Computed values

## Co5Al3 (Cmmm)
PBEsol results
density of states within about 0.4 eV of the Fermi level: 0.893 states/eV per atom
spin polarisation near the Fermi level: -38.67 %
largest spin moment on one atom: 1.561 μB
magnetocrystalline anisotropy (positive for an easy axis): 0.025 meV/atom
magnetocrystalline anisotropy per volume (positive for an easy axis): 0.362 MJ/m³
orbital moment of the most magnetic element: 0.039 μB

## Sr3Ag2Fe2O5S2 (I4/mmm)
PBEsol results
remark: not the ground state
density of states within about 0.4 eV of the Fermi level: 0.304 states/eV per atom
spin polarisation near the Fermi level: -25.44 %
largest spin moment on one atom: 2.945 μB